Calculated properties

Task: estimate the HSE06 hybrid DFT result for CaMnSe2O8 (space group #119).
Answer: calculated bandgap 4.95 eV

Task: estimate the HSE06 hybrid DFT result for Na2MgGeCl6 (space group R3).
Answer: calculated bandgap 4.69 eV

Q: What does r²SCAN+rVV10 give for Rb2PbCd2Te4 (space group C2/m)?
A: The calculated bandgap is 1.48 eV.

Task: estimate the GW (G0W0 from r²SCAN) result for SrCaSi (space group Pnma).
Answer: calculated bandgap 1.00 eV

Q: What does HSE06 hybrid DFT give for C15H23NO (space group #5)?
A: The calculated bandgap is 5.09 eV.

Q: What does HSE06 hybrid DFT give for Hf2UNa2Se6 (space group #12)?
A: The calculated bandgap is 0.00 eV.

Task: estimate the r2SCAN meta-GGA result for Ga3Zn5Sr2 (space group #115).
Answer: calculated bandgap 0.00 eV

Task: estimate the HSE06 hybrid DFT result for Fr2RbCmF6 (space group #225).
Answer: calculated bandgap 5.26 eV